CaGaGeH in P3m1 | r²SCAN+rVV10 | lattice thermal conductivity along a at 300 K by the Boltzmann equation in r2SCAN 6.90 W/(m K) | lattice thermal conductivity along b at 300 K by the Boltzmann equation in r2SCAN 6.90 W/(m K) | lattice thermal conductivity along c at 300 K by the Boltzmann equation in r2SCAN 4.32 W/(m K) | free path beyond which half of the heat is carried at 300 K by the Boltzmann equation in r2SCAN 23.6 nm | mean lattice thermal conductivity with one isotope of each element at 300 K by the Boltzmann equation in r2SCAN 6.25 W/(m K) | share of the heat-carrying phonons' scattering that is by four-phonon collisions at 300 K by the Boltzmann equation in r2SCAN 8.2 %
GaTaO4 in C2/m | r²SCAN | lattice thermal conductivity along a at 300 K by the Boltzmann equation in r2SCAN 7.24 W/(m K) | lattice thermal conductivity along b at 300 K by the Boltzmann equation in r2SCAN 11.42 W/(m K) | lattice thermal conductivity along c at 300 K by the Boltzmann equation in r2SCAN 8.10 W/(m K) | free path beyond which half of the heat is carried at 300 K by the Boltzmann equation in r2SCAN 66.7 nm | mean lattice thermal conductivity with one isotope of each element at 300 K by the Boltzmann equation in r2SCAN 9.03 W/(m K) | share of the heat-carrying phonons' scattering that is by four-phonon collisions at 300 K by the Boltzmann equation in r2SCAN 5.8 %
Ca4SiO6 in R-3c | r²SCAN | lattice thermal conductivity along a at 300 K by the Boltzmann equation in r2SCAN 5.53 W/(m K) | lattice thermal conductivity along b at 300 K by the Boltzmann equation in r2SCAN 5.53 W/(m K) | lattice thermal conductivity along c at 300 K by the Boltzmann equation in r2SCAN 7.52 W/(m K) | free path beyond which half of the heat is carried at 300 K by the Boltzmann equation in r2SCAN 21.2 nm | mean lattice thermal conductivity with one isotope of each element at 300 K by the Boltzmann equation in r2SCAN 6.24 W/(m K) | share of the heat-carrying phonons' scattering that is by four-phonon collisions at 300 K by the Boltzmann equation in r2SCAN 5.5 %
Zn2SnSiN4 in Pmn21 | r²SCAN | lattice thermal conductivity along a at 300 K by the Boltzmann equation in r2SCAN 40.21 W/(m K) | lattice thermal conductivity along b at 300 K by the Boltzmann equation in r2SCAN 33.26 W/(m K) | lattice thermal conductivity along c at 300 K by the Boltzmann equation in r2SCAN 42.03 W/(m K) | free path beyond which half of the heat is carried at 300 K by the Boltzmann equation in r2SCAN 395.6 nm | mean lattice thermal conductivity with one isotope of each element at 300 K by the Boltzmann equation in r2SCAN 41.68 W/(m K) | share of the heat-carrying phonons' scattering that is by four-phonon collisions at 300 K by the Boltzmann equation in r2SCAN 3.7 %
HoBiO3 in R3c | r²SCAN | lattice thermal conductivity along a at 300 K by the Boltzmann equation in r2SCAN 3.47 W/(m K) | lattice thermal conductivity along b at 300 K by the Boltzmann equation in r2SCAN 3.47 W/(m K) | lattice thermal conductivity along c at 300 K by the Boltzmann equation in r2SCAN 3.27 W/(m K) | free path beyond which half of the heat is carried at 300 K by the Boltzmann equation in r2SCAN 32.5 nm | mean lattice thermal conductivity with one isotope of each element at 300 K by the Boltzmann equation in r2SCAN 3.40 W/(m K) | share of the heat-carrying phonons' scattering that is by four-phonon collisions at 300 K by the Boltzmann equation in r2SCAN 11.3 %
In3AsSe3 in Cm | r²SCAN+rVV10 | lattice thermal conductivity along a at 300 K by the Boltzmann equation in r2SCAN 1.96 W/(m K) | lattice thermal conductivity along b at 300 K by the Boltzmann equation in r2SCAN 3.65 W/(m K) | lattice thermal conductivity along c at 300 K by the Boltzmann equation in r2SCAN 1.88 W/(m K) | free path beyond which half of the heat is carried at 300 K by the Boltzmann equation in r2SCAN 23.5 nm | mean lattice thermal conductivity with one isotope of each element at 300 K by the Boltzmann equation in r2SCAN 2.48 W/(m K) | share of the heat-carrying phonons' scattering that is by four-phonon collisions at 300 K by the Boltzmann equation in r2SCAN 32.4 %
RbCd4P3 in P4/mmm | r²SCAN+rVV10 | lattice thermal conductivity along a at 300 K by the Boltzmann equation in r2SCAN 1.59 W/(m K) | lattice thermal conductivity along b at 300 K by the Boltzmann equation in r2SCAN 1.59 W/(m K) | lattice thermal conductivity along c at 300 K by the Boltzmann equation in r2SCAN 0.52 W/(m K) | free path beyond which half of the heat is carried at 300 K by the Boltzmann equation in r2SCAN 8.8 nm | mean lattice thermal conductivity with one isotope of each element at 300 K by the Boltzmann equation in r2SCAN 1.24 W/(m K) | share of the heat-carrying phonons' scattering that is by four-phonon collisions at 300 K by the Boltzmann equation in r2SCAN 19.1 %
BaHfS3 in Pnma | r²SCAN+rVV10 | lattice thermal conductivity along a at 300 K by the Boltzmann equation in r2SCAN 1.94 W/(m K) | lattice thermal conductivity along b at 300 K by the Boltzmann equation in r2SCAN 1.95 W/(m K) | lattice thermal conductivity along c at 300 K by the Boltzmann equation in r2SCAN 1.72 W/(m K) | free path beyond which half of the heat is carried at 300 K by the Boltzmann equation in r2SCAN 8.1 nm | mean lattice thermal conductivity with one isotope of each element at 300 K by the Boltzmann equation in r2SCAN 1.89 W/(m K) | share of the heat-carrying phonons' scattering that is by four-phonon collisions at 300 K by the Boltzmann equation in r2SCAN 8.5 %